According to HSE06, interstitial O atom in the vicinity of the a-HfO₂/a-Al₂O₃ interface (0.9 Å into the amorphous Al2O3 from interface 2, bonded to 2 O at charge +2, bonded to 2 Al + 2 Hf at charge -2) (remark: one site in one model; a metastable level; includes a wider rearrangement of the stack; the defect moves or rebonds away from this site; not converged with the cell's size; this method missed its lab check) has a 0/-1 trap level above the valence band edge of amorphous HfO₂ of 1.92 eV, a (0/-1) charge transition level below the CBM of amorphous HfO₂ of 3.64 eV, a 0/-1 trap level above the valence band edge of amorphous Al₂O₃ of 1.71 eV, a (0/-1) charge transition level below the CBM of amorphous Al₂O₃ of 3.73 eV, a -1/-2 trap level above the valence band edge of amorphous HfO₂ of 1.40 eV and a (-1/-2) charge transition level below the CBM of amorphous HfO₂ of 4.16 eV.